{"compound": "hexagonal TaOCl3", "space_group": "P63/m, No. 176", "method": "BSE on r²SCAN", "oxygen K-edge XANES linear dichroic signal [Mb]": 5.57, "energy of the first O K-edge peak below the conduction band minimum (BSE) [eV]": 1.3}
{"compound": "tetragonal TlSb2O6", "space_group": "P42/mnm, No. 136", "method": "DFT-r2SCAN", "G-modulus [GPa]": 62, "Young's modulus (Y) [GPa]": 167}
{"compound": "GaSe", "space_group": "P-6m2", "method": "optB86b-vdW", "net magnetic moment μ [μB/atom]": 0.00}
{"compound": "tetragonal Ba2Bi6O8Se3", "space_group": "P-4m2, No. 115", "system": "(001)-oriented surface, alternative termination", "method": "r²SCAN+rVV10", "surface energy [J/m2]": 0.69}
{"compound": "K2Ba3Ta2W2O15", "space_group": "P-3m1", "system": "temperature: 300", "method": "DFT-r2SCAN", "c-axis lattice thermal conductivity at room temperature from the Boltzmann transport equation with r2SCAN [W/m·K]": 2.18}
{"compound": "orthorhombic Sc-Mg-Pt compound ScMg3Pt4", "space_group": "Pmma, No. 51", "method": "DFT-r2SCAN", "ρ [g/cm³]": 11.60, "energy above the lowest-energy combination of other phases [meV/atom]": 7, "E_coh per atom [eV atom⁻¹]": 5.00, "density of states at the Fermi level [per eV per atom]": 0.31}
{"compound": "orthorhombic CsSn2GeSb3", "space_group": "Pnma, No. 62", "method": "DFT-HSE06", "heat of formation [eV atom⁻¹]": -0.17}
{"compound": "orthorhombic rhenium manganese boride ReMnB2", "space_group": "Pmc21, No. 26", "method": "DFT-r2SCAN", "remark": "with spin-orbit coupling", "energy above the lowest-energy combination of other phases [meV/atom]": 44}
{"compound": "tetragonal Ta-Hg compound Ta2Hg", "space_group": "I4/mmm, No. 139", "method": "DFT-r2SCAN", "V/N [Å³ per atom]": 18.7}
{"compound": "tetragonal LiFe2CrRh2O8", "space_group": "P43212, No. 96", "system": "(100)-oriented surface", "method": "r²SCAN+U", "surface energy [J/m2]": 1.60}
{"compound": "magnesium aluminium oxide spinel", "space_group": "Fd-3m, No. 227", "system": "temperature: 300", "method": "DFT-r2SCAN", "c-axis lattice thermal conductivity at room temperature from the Boltzmann transport equation with r2SCAN [W/m·K]": 35.79, "r2SCAN isotope effect P = (κ_pure − κ_nat)/κ_nat on the lattice thermal conductivity at room temperature [%]": 1.2, "measured": "thermal conductivity = 0.15 W/(cm K) (spinel, single crystal, 298 K)"}
{"compound": "AlSnF5", "space_group": "P21", "method": "DFT-r2SCAN", "V/N [Å³ per atom]": 13.4}
{"compound": "orthorhombic Ta-Re compound Ta3Re", "space_group": "Immm, No. 71", "system": "(010)-oriented surface", "method": "DFT-r2SCAN", "surface energy [J/m2]": 2.91}
{"compound": "tetragonal MnGa2GeN4", "space_group": "I-42m, No. 121", "method": "r²SCAN+rVV10", "maximum atomic magnetic moment μ_max [μB]": 3.87, "magnetic polarization J [T]": 0.00, "E(lowest non-FM order) − E(FM) [meV per magnetic atom]": -20}
{"compound": "Nb6V3O11", "space_group": "P-3m1", "method": "Meep, on r²SCAN+U with the gap of HSE06", "polarization extinction ratio (PER) of the wire grid at 365 nm [dB]": 28.2, "transmittance of the wire-grid polariser at a wavelength of 365 nm [%]": 66}
{"compound": "PtS", "space_group": "P42/mmc", "method": "DFT-r2SCAN", "lattice thermal conductivity along the a axis at room temperature from the Boltzmann transport equation with r2SCAN [W/m·K]": 75.92, "κL along b at room temperature (r2SCAN, phonon BTE) [W/m·K]": 75.92, "c-axis lattice thermal conductivity at room temperature from the Boltzmann transport equation with r2SCAN [W/m·K]": 73.60, "phonon MFP at 50% of cumulative κL at room temperature from the Boltzmann transport equation with r2SCAN [nm]": 189.4, "mean κ_lat at room temperature with no phonon–isotope scattering (r2SCAN phonon BTE) [W/m·K]": 78.88, "4ph scattering rate Γ_4ph normalised by the total rate for heat-carrying modes at room temperature (BTE with r2SCAN force constants) [%]": 9.1}
{"compound": "trigonal ordered ZnGa0.5Al1.5", "space_group": "P-3m1, No. 164", "method": "r²SCAN, for the best-conducting or the mean polarisation", "lowest plasmon energy for the most conductive or the average polarisation [eV]": 14.63}
{"compound": "pyrochlore bismuth iridate", "method": "SCAN", "ρ [g/cm³]": 11.05, "density of states at the Fermi level [per eV per atom]": 0.36}
{"compound": "hexagonal titanium tantalum sulfide Ti3TaS4", "space_group": "P-6m2, No. 187", "method": "DFT-r2SCAN", "ρ [g/cm³]": 6.29, "energy above the lowest-energy combination of other phases [meV/atom]": 38, "E_coh per atom [eV atom⁻¹]": 5.70, "density of states at the Fermi level [per eV per atom]": 0.48}
{"compound": "rhombohedral CdIn3AsSe4", "space_group": "R3m, No. 160", "method": "HSEsol", "heat of formation [eV atom⁻¹]": -0.60}
{"compound": "cubic Mg-Hf-Ni compound MgHfNi4", "space_group": "F-43m, No. 216", "method": "DFT-r2SCAN", "V/N [Å³ per atom]": 13.0}
{"compound": "trigonal CaHf4TiCo4PtSb6", "space_group": "P3m1, No. 156", "method": "DFT-r2SCAN", "ρ [g/cm³]": 9.56, "E_coh per atom [eV atom⁻¹]": 5.02}
{"compound": "6H-GaP", "space_group": "P63mc", "system": "temperature: 300, bands: hse06, carriers: holes, doping: 19", "method": "phonons at Γ and the response to a field (r²SCAN)", "static relative permittivity supplied to AMSET": 11.3, "effective phonon energy for polar optical scattering [meV]": 49}
{"compound": "majindeite (Mg2Mo3O8)", "method": "PBE0", "heat of formation [eV atom⁻¹]": -2.27}